{"formula": "Mg3Se2Te", "sg": "Imm2", "xc": "mBJ", "calculated band gap [eV]": 3.23}
{"formula": "Ti2InGa", "sg": "P4/mmm", "xc": "MS1", "formation energy [eV atom⁻¹]": -0.43}
{"formula": "Ti2SSeTe2", "sg": "R3m", "xc": "HISS", "calculated minimum direct band gap [eV]": 1.579}
{"formula": "AlBi3In2", "sg": "Cm", "xc": "PBEsol", "lowest optical-branch frequency at the BZ center (negative for an imaginary mode) [1/cm]": 19.95}
{"formula": "As2BaZn2", "sg": "P4/mmm", "xc": "PBEsol", "direction-averaged Drude plasma frequency [eV]": 4.934, "intraband plasma energy for polarisation parallel to the basal plane [eV]": 3.542, "c-axis Drude plasma frequency [eV]": 6.924, "orientation-averaged ρλ product [10⁻¹⁶ Ω m²]": 18.68, "in-plane ρλ product [10⁻¹⁶ Ω m²]": 28.50, "c-axis resistivity–mean free path product [10⁻¹⁶ Ω m²]": 11.06}
{"formula": "BPbTi3", "sg": "Pm-3m", "xc": "mBEEF", "DOS within ~0.2 eV of E_F [states/eV per atom]": 0.716}
{"formula": "RuAl (ruthenium aluminide)", "sg": "P2/m", "xc": "rev-vdW-DF2", "DOS within ~0.2 eV of E_F [states/eV per atom]": 0.593}
{"formula": "hexagonal iron germanide", "case": "ε_biax = +3% in the (10-10) plane", "xc": "HISS", "DOS within ~0.2 eV of E_F [states/eV per atom]": 0.262, "spin polarization near the Fermi level [%]": 13.46, "maximum local spin moment [μB]": 3.014, "strain energy E_s [meV/atom]": 18.35, "mean biaxial stress (tension positive) [GPa]": 5.857, "expt.": "unstrained FeGe (hexagonal, P6/mmm): ordered moment = 1.67 μB (for Fe, 4.2 K)"}
{"formula": "AlSbO4 (aluminum antimonate)", "sg": "Cmcm", "xc": "PBEsol", "calculated band gap [eV]": 1.34}
{"formula": "AgCuGe2La", "sg": "I-4m2", "xc": "PBEsol", "in-plane ρλ product [10⁻¹⁶ Ω m²]": 19.14, "c-axis resistivity–mean free path product [10⁻¹⁶ Ω m²]": 16.25, "Poisson's ratio (Voigt–Reuss–Hill average)": 0.271, "longitudinal acoustic velocity (polycrystalline average) [km/s]": 4.637, "aggregate shear-wave velocity V_S [km/s]": 2.601, "Debye temperature from elastic constants [K]": 323.1}
{"formula": "GeSSn2Te2", "sg": "P3m1", "case": "P = 2 GPa", "xc": "r2SCAN", "remark": "doubtful", "in-plane (⊥ c) lattice thermal conductivity at 300 K [W/mK]": 1.099}
{"formula": "Ga2S2Te", "sg": "Cc", "case": "ε_[100] = -3%, uniaxial", "xc": "LDA", "volume [Å^3/atom]": 24.0}